Computed values

tetragonal BaMgAu intermetallic (space group P4/nmm), (101) surface, film 11.9 angstroms in thickness by DFT-LDA => work function 3.54 eV